Simulation summary

In<sub>2</sub>Pd<sub>2</sub>Rh<sub>4</sub>C (P4/mmm, No. 123); r2SCAN; clean-limit coherence length: 976 nm; defect-free London length λ<sub>L</sub> with the r2SCAN functional: 66 nm; twice the first moment of the Eliashberg function α²F(ω) in r2SCAN: 156 meV²; r2SCAN logarithmically averaged phonon energy ħω_log: 12.7 meV
TiHfN (Cmmm, No. 65); r2SCAN; clean-limit coherence length: 741 nm; defect-free London length λ<sub>L</sub> with the r2SCAN functional: 62 nm; twice the first moment of the Eliashberg function α²F(ω) in r2SCAN: 538 meV²; r2SCAN logarithmically averaged phonon energy ħω_log: 26.1 meV
ZrTa2C3 (P-3m1), spin-orbit: if heavy; Eliashberg theory (on r2SCAN's linear response, with PBEsol's spin-orbit correction); clean-limit coherence length: 102 nm; relative spread of the superconducting gap over the Fermi surface (r2SCAN, with any SOC correction): 21 %; λ<sub>ep</sub>⟨(ħω)²⟩ in r²SCAN, including any correction for spin–orbit coupling: 1245 meV²
Nb<sub>2</sub>Te (P4/nmm, No. 129); Eliashberg theory (on r2SCAN's linear response, with PBEsol's spin-orbit correction); clean-limit coherence length: 11.5 nm; λ<sub>ep</sub>⟨(ħω)²⟩ in r²SCAN, including any correction for spin–orbit coupling: 284 meV²; ω<sub>log</sub> (r2SCAN, with any SOC correction): 12.6 meV
Mo<sub>5</sub>Ta<sub>6</sub>Ti (Cmmm, No. 65); Eliashberg theory (on r2SCAN's linear response, with PBEsol's spin-orbit correction); clean-limit coherence length: 209.2 nm; λ<sub>ep</sub>⟨(ħω)²⟩ in r²SCAN, including any correction for spin–orbit coupling: 210 meV²; ω<sub>log</sub> (r2SCAN, with any SOC correction): 16.3 meV